According to MACE-MPA-0 (machine-learned potential), CuCa₂N₂ [C2/m] (remark: doubtful: it relaxed to a cell whose proportions differ from the given one's by over 8%; without LO-TO splitting) has a highest zone-center phonon of 591 cm-1.
At the HSE level, AuRuHfMg [F-43m] (remark: without LO-TO splitting) shows a highest zone-center phonon of 277 cm-1.
At the vdW-DF2 level, Pb₂AuNi [P-3m1] (-3.6% biaxial strain parallel to (10-10)) (remark: without LO-TO splitting) shows a highest zone-center phonon of 183 cm-1.
According to GGA-PBEsol, LiNi2P2 [I4/mmm] (+3% biaxial strain in the (001) plane) (remark: without LO-TO splitting) has a highest zone-center phonon of 472 cm-1.